At the DFT-r2SCAN level, the BaN₂ (110) surface in C2/c, #15 (Ba-terminated, with N beneath and, on the other side, N-terminated, with N beneath) shows a mean surface energy of 0.63 J/m² and a mean tensile surface stress averaged over directions of -0.1 N/m. At the DFT-r2SCAN level, the MoRu₃ (010) surface in Pmmn, #59 (terminated by 2 Ru, with MoRu beneath and, on the other side, MoRu-terminated, with 2 Ru beneath) shows a mean surface energy of 3.22 J/m² and a mean tensile surface stress averaged over directions of 2.8 N/m. At the r²SCAN+rVV10 level, the C₂₄H₂₄Cl₆Cu₂N₄O₈ (001) surface in P1̄, #2 (terminated by H (out of CuO₂H₃), with C, N, H (out of CH), C (out of CCl), N, CH, C, C, C (out of CCl) and H beneath and, on the other side, terminated by Cl (out of CCl), with Cl, C, 2 H, Cl (out of CCl), H, C (out of CH), OH, C, CuO₂H₂ (out of CuO₂H₃) and O beneath) shows a mean surface energy of 0.26 J/m² and a mean tensile surface stress averaged over directions of -0.1 N/m. At the DFT-r2SCAN level, the Al₂Cu₂SSe₃ (110) surface in C2, #5 (S-terminated, with Al beneath and, on the other side, Cu-terminated, with Se beneath) shows a mean surface energy of 0.51 J/m² and a mean tensile surface stress averaged over directions of -0.1 N/m. At the DFT-r2SCAN level, the BaCa₁₄Mg (011) surface in Amm2, #38 (terminated by 4 Ca, with BaCa₃ beneath and, on the other side, Ca₃Mg-terminated, with 4 Ca beneath) shows a mean surface energy of 0.50 J/m² and a mean tensile surface stress averaged over directions of 0.0 N/m. At the DFT-r2SCAN level, the Ge₂Y (001) surface in Cmmm, #65 (Y₂Ge₅-terminated, with Y₂Ge₃ beneath and, on the other side, Y₂Ge₃-terminated, with Y₂Ge₅ beneath) shows a mean surface energy of 1.00 J/m² and a mean tensile surface stress averaged over directions of 1.4 N/m. At the DFT-r2SCAN level, the AgF₅Si (110) surface in C2/c, #15 (F-terminated, with Ag beneath and, on the other side, F-terminated, with F beneath) shows a mean surface energy of 0.27 J/m², a filled surface states above valence top of 0.18 eV, an empty surface states below conduction bottom of 0.36 eV and a mean tensile surface stress averaged over directions of 0.0 N/m. According to DFT-r2SCAN, the (110) surface of antiperovskite Mn3SnN in Pm-3m (ending in 2 Mn over MnSnN and, on the other side, ending in MnSnN over 2 Mn) has a mean surface energy of 1.27 J/m² and a mean tensile surface stress averaged over directions of 1.3 N/m.